At the r²SCAN on HSE06 geometries level, Sn on Ga's site next to a vacancy of Ga in beta-Ga2O3 (C2/m) (charge 0, spin 1, on the Ga site with 4 O at a mean 1.84 Å and the Ga site with 4 O at a mean 1.84 Å, about C2h symmetry, nucleus: O with 4 Ga at 1.88 to 2.10 Å, 2.77 Å from the atom with the most spin, mean of 4 alike) shows a ¹⁷O quadrupolar coupling constant CQ of -2.17 MHz and a ∫(ρ↑ − ρ↓) dV over the atom's Voronoi cell of 0.029 electrons.

According to r²SCAN on HSE06 geometries, Zr on Hf's site next to interstitial O in monoclinic HfO2 (P21/c) (charge +1, spin 1/2, about C1 symmetry, nucleus: O with 1 O at 1.37 Å, 2 Hf at 2.17 to 2.34 Å and 1 Zr at 2.29 Å, 1.37 Å from the atom with the most spin) (remark: this charge is never the stable one) has a ¹⁷O quadrupolar coupling constant CQ of -15.4 MHz and a ∫(ρ↑ − ρ↓) dV over the atom's Voronoi cell of 0.143 electrons.

At the r²SCAN on HSE06 geometries level, the niobium–nitrogen complex (Nb_Zr–N_O) in monoclinic ZrO2 (P21/c, No. 14) (charge -1, spin 1/2, on the O site with 4 Zr at a mean 2.21 Å, about C1 symmetry, nucleus: O with 3 Zr at 2.13 to 2.25 Å and 1 Nb at 2.28 Å, 2.28 Å from the atom with the most spin) shows a ¹⁷O quadrupolar coupling constant CQ of 0.50 MHz and a ∫(ρ↑ − ρ↓) dV over the atom's Voronoi cell of 0.024 electrons.

According to r²SCAN on HSE06 geometries, the magnesium–lanthanum complex (Mg_Al–La_Al) in sapphire (Al2O3) (charge 0, spin 1/2, about C1 symmetry, nucleus: O with 3 Al at 1.86 to 1.97 Å, 1 O at 2.12 Å and 1 Mg at 2.27 Å, with the most spin) has a ¹⁷O quadrupolar coupling constant CQ of -6.19 MHz and a ∫(ρ↑ − ρ↓) dV over the atom's Voronoi cell of 0.433 electrons.

According to DD-PBE0 on HSE06 geometries, the oxygen–silicon complex (O_i–Si_Hf) in ordered Hf0.5Zr0.5O2 (Pc, No. 7) (polar orthorhombic phase, Hf and Zr in alternate (001) planes, charge -1, spin 1/2, about C1 symmetry, nucleus: O with 1 Si at 1.75 Å, 1 O at 1.98 Å and 2 Zr at 2.14 to 2.29 Å, part of the defect and with the most spin) (remark: this charge is never the stable one; the sign means little, as η is near 1) has a ¹⁷O quadrupolar coupling constant CQ of -5.56 MHz.

At the DD-PBE0 on HSE06 geometries level, oxygen-site fluorine (F_O) in zircon-type ZrSiO4 (charge 0, spin 1/2, about Cs symmetry, nucleus: O with 1 Si at 1.63 Å and 2 Zr at 2.20 to 2.26 Å, 2.26 Å from the atom with the most spin) (remark: this charge is never the stable one; the sign means little, as η is near 1) shows a ¹⁷O quadrupolar coupling constant CQ of 2.92 MHz.

According to r²SCAN on HSE06 geometries, the titanium–aluminum complex (Ti_Mg–Al_Mg) in rock-salt MgO (charge 0, spin 3/2, about C2v symmetry, nucleus: O with 6 Mg at 2.09 to 2.11 Å, 3.63 Å from the atom with the most spin, mean of 4 alike) has a ¹⁷O quadrupolar coupling constant CQ of -0.34 MHz and a ∫(ρ↑ − ρ↓) dV over the atom's Voronoi cell of 0.008 electrons.

According to r²SCAN on HSE06 geometries, germanium-site technetium (Tc_Ge) in rutile GeO2 (charge +2, spin 1/2, about D2h symmetry, nucleus: O with 1 Tc at 1.88 Å and 2 Ge at 1.92 to 1.99 Å, 1.88 Å from the atom with the most spin, mean of 4 alike) has a ¹⁷O quadrupolar coupling constant CQ of 2.52 MHz and a ∫(ρ↑ − ρ↓) dV over the atom's Voronoi cell of 0.022 electrons.

According to DD-PBE0 on HSE06 geometries, Ti on Hf's site next to a vacancy of O in HfSiO4 (I41/amd) (charge +1, spin 1/2, about Cs symmetry, nucleus: O with 1 Si at 1.62 Å, 1 Ti at 2.02 Å and 1 Hf at 2.20 Å, 2.02 Å from the atom with the most spin) (remark: the sign means little, as η is near 1) has a ¹⁷O quadrupolar coupling constant CQ of -2.67 MHz.

According to r²SCAN on HSE06 geometries, titanium-site cobalt (Co_Ti) in rutile TiO2 (P42/mnm, No. 136) (charge +1, spin 1, about C1 symmetry, nucleus: O with 3 Ti at 1.94 to 1.98 Å, 2.83 Å from the atom with the most spin) (remark: this charge is never the stable one) has a ¹⁷O quadrupolar coupling constant CQ of 1.42 MHz and a ∫(ρ↑ − ρ↓) dV over the atom's Voronoi cell of 0.017 electrons.